an ordered In0.5Ga0.5Bi(110) slab [#12] (12.8 Å film) was studied in GGA-PBEsol, where its average nearest-neighbor distance equals 2.849 angstrom, its z_max − z_min of the slab's atomic positions equals 10.86 angstrom and its minimum atomic pair distance r_min equals 2.776 angstrom. Within r2SCAN meta-GGA, a Ti2RuAl3(10-10) slab [#194] (8.8 Å film) is found to have an average nearest-neighbor distance of 2.624 angstrom, a z_max − z_min of the slab's atomic positions of 7.636 angstrom and a minimum atomic pair distance r_min of 2.485 angstrom.